Calculated properties

## GaF3(01-12) carrying one additional GaF3 formula unit, ligand transfer F* + Hhfac → hfac* + HF, which hands hfac to the added Ga atom (originally bonded to 6 F), surface unit cell of 2.01 nm²
RPBE//r²SCAN+rVV10 results
remark: r2SCAN+rVV10 missed its lab check on barriers; a bond has opened before the start, over an unknown barrier; a lower path may exist; a more strongly bound state lies off this path; a surface atom is also pulled from its site; the barrier may be largely the molecule's release from another site
effective activation energy Ea,eff (largest uphill climb from any state to a later one, desorption included): 0.74 eV

## bare β-Si3N4 (0001) surface, C atom (bonded to 3 H and Si; C-Si 1.86 Å) of intact adsorbed SiMe3(NHSiMe3), at a coverage of 0.67/nm²
PBEsol ΔSCF on r²SCAN+rVV10 geometries results
remark: not checked against measurements; the surface is metastable, as it has a lower form; at best metastable, as a reacted form is lower
core-level C 1s binding-energy shift (relative to C bonded to 3 H and Si in gaseous SiMe3(NHSiMe3)): -0.06 eV

## TiSi2 [Fddd], randomly placed W atoms on Ti sites, 6.2 per 100 lattice sites, or 19% of the Ti sites
r²SCAN on PBEsol geometries results
estimated relative weight of Ti states in the Fermi-level PDOS: 67 %
estimated relative weight of Si states in the Fermi-level PDOS: 17 %
estimated relative weight of W states in the Fermi-level PDOS: 16 %

## wet-chemical oxidation of the Si-H bond in a Si(SiH3)(OH)2-H cluster representing silicon by aqueous ClO⁻, extra explicit H2O: 3, etchant: 1 mol/L, reaction type: multistep oxidation
r²SCAN-D4/SMD//B3LYP-D4 results
remark: this method missed its lab check; the change with temperature is unreliable; only the oxidant's O transfer was searched, and its Cl transfer may be much faster
per-bond log10 TST rate (rate in s⁻¹) for 1 M etchant at T = 80 °C: 7.2

## gas-phase ligand exchange TiHCpCl2 + SiH4 → TiH2CpCl + SiH3Cl
r²SCAN-D4//ωB97X-D3(BJ) results
remark: not checked against measurements; the saddle lies below the separated products
activation enthalpy ΔH‡ at 298 K for the singlet pathway from isolated reactants: 83.5 kJ mol⁻¹

## amorphous In-Ga-Zn oxide (In:Ga:Zn = 3:2:1), O atom (bonded to 2 In and 2 Ga; 3.69 Å from the defect) at interstitial H (charge -1; as H on metal; nearest metals In at 1.8 Å, In at 1.9 Å, Ga at 2.9 Å, Ga at 3.0 Å and Ga at 3.1 Å)
LAK on r²SCAN geometries results
remark: such values missed their lab check; a learned potential made the glass; usually not the lowest form at this charge; includes a lasting rearrangement of the glass
¹⁷O NMR quadrupolar coupling parameter C_Q: -2.61 MHz

## 3C-SiC, W atom occupying a Si lattice site (WSi), 1×10^20 uncharged defects per cm³, each with 2 unpaired electrons
r²SCAN + T-matrix and Boltzmann transport results
remark: this method missed its lab check; leaves out scattering by the defect's spin or reorientation
avg. phonon-defect relaxation rate 1/τ_def (f = 2 THz): 5.4 ns⁻¹
avg. phonon-defect relaxation rate 1/τ_def (f = 3 THz): 490 ns⁻¹
avg. phonon-defect relaxation rate 1/τ_def (f = 4 THz): 170 ns⁻¹
avg. phonon-defect relaxation rate 1/τ_def (f = 6 THz): 53 ns⁻¹
avg. phonon-defect relaxation rate 1/τ_def (f = 8 THz): 70 ns⁻¹
avg. phonon-defect relaxation rate 1/τ_def (f = 12 THz): 77 ns⁻¹

## the gas-phase abstraction Si(CH3)3(N(CH3)2) + Br → Si(CH3)3(N(CH2)(CH3)) + HBr
collision-limit rate theory on CCSD(T)//ωB97X-D3(BJ) results
remark: this method's rates of abstraction were about tenfold off measurements; no saddle was found, and the real rate may be far lower
log10 k∞ at 100 °C (upper limit, k∞ in cm³ molecule⁻¹ s⁻¹): -9.9
log10 k∞ at 200 °C (upper limit, k∞ in cm³ molecule⁻¹ s⁻¹): -9.6
log10 k∞ at 300 °C (upper limit, k∞ in cm³ molecule⁻¹ s⁻¹): -9.5
log10 k∞ at 400 °C (upper limit, k∞ in cm³ molecule⁻¹ s⁻¹): -9.4

## gaseous BMe2(NEtMe), name: (ethylmethylamino)dimethylborane
G0W0@ωB97X-D3(BJ)//ωB97X-D3(BJ) results
remark: not checked against measurements
binding energy of occupied level 12, counted from the highest, with levels of like energy grouped: 20.1 eV
binding energy of occupied level 13, counted from the highest, with levels of like energy grouped: 21.6 eV
binding energy of occupied level 14, counted from the highest, with levels of like energy grouped: 22.0 eV
binding energy of occupied level 15, counted from the highest, with levels of like energy grouped: 22.6 eV
binding energy of occupied level 16, counted from the highest, with levels of like energy grouped: 24.1 eV
binding energy of occupied level 17, counted from the highest, with levels of like energy grouped: 28.0 eV

## AlN, Zr atom occupying an Al lattice site paired with an O atom occupying a N lattice site (ZrAl–ON), charge +1, spin 1/2, about Cs symmetry, nucleus: Al with 4 N at 1.86 to 1.93 Å, 2.95 Å from the atom with the most spin, mean of 2 alike
DD-PBE0 on HSE06 geometries results
remark: the isotropic part lacks core polarization
isotropic hyperfine parameter a for ²⁷Al: 6.22 MHz
axial part b of the aluminum-27 hyperfine interaction (A∥ = A_iso + 2b): -0.45 MHz

## the reaction SiF2* → SiF* + F* on Mo/Si-terminated tetragonal MoSi2(110)
RPBE//rev-vdW-DF2 results
remark: not checked against measurements
energy of reaction with all species adsorbed separately: 0.47 eV

## ferroelectric LiTaO3 [R3c], interstitial Cl, in the growth that favours it most, with chemical potentials relative to the elements of -1.2 eV for Cl
r²SCAN with HSE06 band edges results
remark: a lower state may be missing; not checked against measurements
charge-state +2 formation energy (EF at the VB maximum): 0.85 eV

## trigonal Ni2Al3 [P-3m1, #164], random substitution of nickel by chlorine, defect-to-lattice-site ratio 6.0:100, corresponding to 15% of the nickel positions
GGA-PBEsol results
remark: the lattice partly rebuilt itself on relaxing
density of states at the Fermi level: 0.26 states/(eV atom)

## rutile GeO2, Nb atom occupying a Ge lattice site (NbGe), total spin moment of 0 μB in the +1 charge state and 1 μB in the 0 charge state
r²SCAN + one-dimensional multiphonon theory with HSE06 coupling results
remark: other routes probably dominate; such values missed their lab check badly, and real capture can be far faster
direct NMP electron capture cross section, 300 K, charge state +1: 5.7e-16 cm²

## (101) facet of SiO2 in the α-cristobalite phase capped with 4.9 NH2 per nm², Si atom (in Cl5Si2; bonded to 3 Cl and Si) of the adsorbed product of the step N-H* + Si2Cl6 → N-Si(SiCl3)Cl2* + HCl (SiCl3 = trichlorosilyl), at a coverage of 0.61/nm²
r²SCAN ΔSCF on r²SCAN+rVV10 geometries results
remark: its lab check passed, but had no case like this; one of several forms of this termination; the surface is metastable, as it has a lower form; the product may have lower forms
Si 2p3/2 binding energy (referenced to the vacuum level of the adsorbate-free surface, calibrated to one measured line): 107.53 eV
ΔEB(Si 2p3/2) relative to the substrate line: 0.51 eV
initial-state Si 2p3/2 chemical shift referenced to the substrate signal: 1.40 eV
ΔBE_final(Si 2p3/2) vs. substrate peak: -0.89 eV

## wurtzite GaN [P63mc], Mn on Ga's site next to P on N's site, charge +1, spin 3/2, about Cs symmetry, nucleus: Ga with 4 N at 1.92 to 1.98 Å, 2.89 Å from the atom with the most spin, mean of 2 alike
HSE results
remark: the sign means little, as η is near 1
e²qQ/h for ⁶⁹Ga: 15.3 MHz
electric field gradient asymmetry parameter: 0.92